Simulation summary

Calculations on Re on Si's site in 4H-SiC (P63mc) (4H polytype, charge 0, spin 1/2, on the hexagonal site of Si, about Cs symmetry, nucleus: Re with 4 C at 2.00 to 2.01 Å, part of the defect and with the most spin) with r2SCAN on HSE06 geometries (remark: a mean over unlike nuclei or directions) yield a site spin magnetisation (Voronoi-cell integration) of 0.714 electrons.
With LAK on r2SCAN geometries, we obtain for an O atom (bonded to 1 In and 2 Ga at 1.84 to 2.05 Å) in amorphous In-Ga-Zn oxide (In:Ga:Zn = 2:1:2) (defect-free, quenched sample 6) (remark: such values missed their lab check; a learned potential made the glass; the sign means little, as η is near 1) an oxygen-17 quadrupolar coupling C_Q of -3.94 MHz.
With r2SCAN+rVV10, we obtain for the reaction O-H* + NbF5 → O-NbF4* + HF (first ligand exchange) on hydroxylated monoclinic HfO2(-111), with 2.3 terminal OH and 2.3 bridging OH per nm² (1.31 nm² cell) (remark: this method missed its lab check on barriers) a TS energy relative to isolated reactants of -2.57 eV and an activation barrier for the reverse reaction, starting from the adsorbed products of 0.01 eV.
With r2SCAN+rVV10 on rescaled PBEsol geometries, we obtain for the Mo impurity on the (111) surface of cubic Ir (Fm-3m) (unreconstructed (332) vicinal face, close-packed B ledges with triangular microfacets, 12.5 Å terraces, Mo(ad) in an hcp hollow on the terrace, one per 8.1 Å of ledge) a local magnetic moment on Mo of 0.0 Bohr magnetons.
Calculations on Ruddlesden-Popper Sr5Ti4O13 with 2 Ca for Sr in 2 formula units (lowest arrangement found, stress-free, space group Cc, the ideal Ruddlesden-Popper cell's axes a ≤ b) with LDA (remark: the same calculation in PBEsol on the r2SCAN+rVV10 structure missed its lab check) yield an electronic dielectric constant along a of 5.85, a high-frequency relative permittivity ε∞ in the b direction of 5.85 and an ε∞ (E ∥ c) of 5.67.
With HSE06, we obtain for Ar in an interstitial position (Ar_i) in sphalerite-type CdTe (remark: a lower state may be missing; this method missed its lab check) an only stable charge state of 0.00 e.
Calculations on initially clean Ru(10-10) after adsorption of 1.1 Cl atoms per nm² (A = 0.92 nm² per surface cell) with r2SCAN+rVV10 (remark: its electronic state is in doubt; r2SCAN+rVV10's magnetism here may be an artefact) yield a mean Bader charge before modification of surface Ru bonded to 1 Cl of the added atoms of -0.04 e, a mean atoms-in-molecules (AIM) Bader charge after the modification for surface Ru having 1 added Cl in its coordination shell of 0.13 e, an average initial length of the Ru–Ru back bonds left unbroken by the modification, for surface Ru atoms that bond to 1 added Cl of 2.627 Å and a mean interatomic distance along intact Ru–Ru back bonds in the modified surface, for surface Ru binding 1 added Cl of 2.647 Å.
With rev-vdW-DF2, we obtain for the band of the umbrella of CH3 bonded to In (2 modes per cell) at the reacting site after the step O-SiMe3* + InMe3 → O-InMe2* + SiMe4 (earlier: SiMe3(NMe2) binds at O-H and loses NMe2 as HNMe2) on hydroxylated (101) face of α-cristobalite SiO2 with 4.9 OH nm⁻² present as single silanols (A_cell = 1.6 nm²) (remark: such values missed their lab check in r2SCAN+rVV10; the product may have lower forms) an intensity-weighted centroid of the harmonic frequencies of 1161 cm^-1.